Crystal & Symmetry & System & Theory & Calculated band gap [eV] & measured \\
\hline
Al$_3$P$_2$Sb & I$\bar{4}$m2 & - & HSE06@PBE & 1.63 & - \\
HgZnS2 & P3m1 & - & HSE06@PBE & 1.46 & - \\
frankdicksonite (BaF$_2$) & - & - & GW (G0W0 from PBEsol) & 9.77 & band gap 10.59 eV \\
GaAlN2 & R-3m & - & HSE06 hybrid DFT & 3.73 & - \\
macedonite (TiPbO$_3$) & - & - & HSE06 hybrid DFT & 2.93 & - \\
Nb$_2$VCN$_2$ & I4/mmm & - & WC & 0.00 & - \\
BaAlSiH & P3m1 & - & PBE0@PBE & 1.72 & - \\
half-Heusler TiNiSn & F-43m & - & DFT (PBE) & 0.45 & - \\
ScAlN2 & R-3m & - & DFT (PBE) & 0.76 & - \\
indium iodide (InI) & Cmcm & - & PBE0 & 1.92 & - \\
antifluorite Na2Se & Fm-3m & +1% biaxial strain in the (110) plane & DFT (PBEsol) & 1.92 & - \\
indium gallium nitride (In$_2$GaN$_3$) & P$\bar{3}$m1 & (0001) plane strained biaxially by +3%, remaining dimensions unchanged & DFT (PBEsol) & 0.00 & - \\